DFT results

elpasolite Cs2NaScBr6 (Fm-3m) by r2SCAN+rVV10 => bulk modulus 22 GPa
Zr2SrN3 (P6_3mc) by DFT-r2SCAN => density 6.32 g/cm³, energy above competing phases 74 meV/atom, cohesive energy 6.22 eV/atom, states at Fermi level 0.21 per eV per atom